Computed values

MACE-MPA-0 (machine-learned potential) run on Sr2AuAsO6 (C2/m) finished: formation energy from the elements = -1.83 eV/atom
PET-OMat-S (machine-learned potential) run on Fe3GaN (Cmcm), ε_biax = +1% in the (001) plane finished: volume = 10.8 Å3/atom
AM05 run on Cu2CdGeSe2Te2 (P1), ordered P1 structure with 50% unlike-atom pairs finished: electronic density of states near the Fermi level (within about 0.4 eV) = 0.343 states/eV per atom
LAK run on VPO5 (P4/nmm), relaxed from P4/nmm finished: formation energy from the elements = -2.48 eV/atom; vs measured: VPO5 (phase not stated): formation enthalpy = -1658.5 kJ/mol, or -2.4556 eV/atom (298 K)
PBEsol run on CaSiN2 (P4/nmm) finished: optical extinction coefficient at a wavelength of 193 nm = 1.092
WC run on Hf3Au5 (P4/mmm) (remark: doubtful: it includes the strain energy of another functional's geometry) finished: formation energy from the elements = -0.59 eV/atom
HSE06 run on MoP2 (Cmc21) finished: volume = 14.4 Å3/atom
MACE-MPA-0 (machine-learned potential) run on YTiPt6 (P4/mmm) finished: min. optical phonon freq. at Γ (imag. as negative) = 84.06 1/cm
rigid-ion Morse (force field) run on Ca2ZrTiO6 (P4/mmm) finished: bulk modulus B = 181 GPa
HISS run on Na2SiMoN4 (I-4), +4.5% biaxial strain in the (001) plane finished: calculated smallest valence-to-conduction band gap at the same k-point = 4.101 eV
MACE-MPA-0 (machine-learned potential) run on BaPbGe2O6 (Fm-3m) finished: VRH shear modulus G = 90.48 GPa, E_VRH = 228.2 GPa, second-order elastic constant C11 = 225.9 GPa, second-order elastic constant C12 = 125.5 GPa, second-order elastic constant C44 = 134.1 GPa, VRH Poisson's ratio = 0.261
PBEsol run on Sr3V2O8 (C2), ε_biax = -0.8% in the (001) plane finished: longest V–X distance (X = first-shell neighbor) = 1.714 angstrom, lattice strain Δd/d0 of the (001) planes = 0.542 %
PBEsol run on Ti2CuAl3 (P63/mmc), +3.6% [11-20]/[0001] shear strain finished: nearest-neighbor distance averaged over all atoms = 2.565 angstrom, shortest Ti–neighbor distance in the first coordination shell = 2.797 angstrom, longest Ti–X distance (X = first-shell neighbor) = 3.215 angstrom
PBEsol run on Mg3Hg3Se4Te2 (P3m1), at 2 GPa finished: volume = 28.4 Å3/atom
r²SCAN run on Sr2SnO4 (P21/c), [010] axis strained uniaxially by +0.8% finished: electron band mass = 0.41 mₑ
r²SCAN run on Pd3Mn7 (C2/m), at the lattice parameters of Pd3Ni7 finished: net magnetization = 2.63 Bohr magnetons per atom
r²SCAN run on FeCo2Pt4Ni (P2/m), +1% biaxial strain in the (100) plane, other dimensions held finished: net magnetization = 1.23 Bohr magnetons per atom
MEAM (force field) run on L10 NiFe (P4/mmm) (remark: without LO-TO splitting) finished: highest Γ-point phonon frequency = 263 1/cm
r²SCAN run on alpha-Li3N, ε_biax = +1% in the (0001) plane finished: a-axis lattice constant = 3.645 angstrom, c-axis length = 3.852 angstrom, density ρ = 1.304 g/cc, nearest-neighbor distance averaged over all atoms = 2.015 angstrom, shortest Li–neighbor distance in the first coordination shell = 1.926 angstrom, longest Li–X distance (X = first-shell neighbor) = 2.105 angstrom; vs measured: unstrained Li3N (hexagonal, P6/mmm): a = 3.658, c = 3.882 Å, density = 1.27 g/cm³ (298 K)
MACE-MPA-0 (machine-learned potential) run on BaSnCuSe3 (P21/m), -1% biaxial strain in the (010) plane finished: volume = 28.0 Å3/atom
PET-OMAD-S (machine-learned potential) run on Mo2Ru3 (P3m1) finished: VRH shear modulus G = 34.46 GPa, E_VRH = 99.39 GPa, second-order elastic constant C11 = 409.5 GPa, second-order elastic constant C12 = 265.6 GPa, second-order elastic constant C13 = 182.8 GPa, second-order elastic constant C33 = 497.6 GPa
PBEsol run on Sc3Ni2Cu (P-3m1) finished: formation energy from the elements = -0.42 eV/atom
r²SCAN run on TiV3Co4Ge4 (Pm) finished: density ρ = 7.853 g/cc, nearest-neighbor distance averaged over all atoms = 2.387 angstrom, a-axis lattice constant = 6.059 angstrom, cell length b = 3.669 angstrom, c-axis length = 6.915 angstrom, β angle of the conventional unit cell = 90.42 deg
r2SCAN+SOC run on La4BiAs2Te (P2/m) finished: volume = 32.5 Å3/atom
r²SCAN run on SnH2F2 (C2/c) finished: orientationally averaged effective hole mass (harmonic average) = 1.076 mₑ
LDA run on Ca4As2ClI (R3m), ordered R3m structure with 10% unlike-atom pairs finished: electronic density of states near the Fermi level (within about 0.4 eV) = 0.530 states/eV per atom
PBEsol run on W2Nb2CN (P3m1) finished: volume = 12.9 Å3/atom
LDA run on C3H6N8O6 (P-1), under 2 GPa finished: electron band mass = 5.17 mₑ
PBEsol run on Na2ZnF4 (I4/mmm) finished: electron band mass = 0.52 mₑ
PBE+U run on NaYV3O8 (P3m1) finished: formation energy from the elements = -2.62 eV/atom
vdW-DF run on HfZr4Zn5 (P4/mmm), [100] axis strained uniaxially by -1.6% finished: electronic density of states near the Fermi level (within about 0.2 eV) = 0.301 states/eV per atom
rev-vdW-DF2 run on Zr2Sn3Se10 (C2/m), +1.6% [010] uniaxial strain, lateral dimensions fixed finished: E(ε) − E(0) = 2.056 meV per atom, applied uniaxial stress (σ > 0 for tension) = 1.597 GPa